Calculated properties

formula	space group	system	functional	result
ordered Hf0.5Zr0.5C	R-3m, rhombohedral	+2% biaxial strain in the (0001) plane	PET-MAD-S 1.6 (machine-learned potential)	energy relative to the unstrained cell 14.30 meV/atom; mean in-plane stress, positive in tension 8.761 GPa
Si3Ge3P8	Pm	-	GGA-PBE	density of states within about 0.4 eV of the Fermi level 0.207 states/eV per atom
MnSbO3	C2/m, monoclinic	-	r²SCAN	net magnetic moment 0.8 μB/atom
ordered TaW0.5Mo0.5C2	Amm2, orthorhombic	-	r²SCAN	volume 11 Å³/atom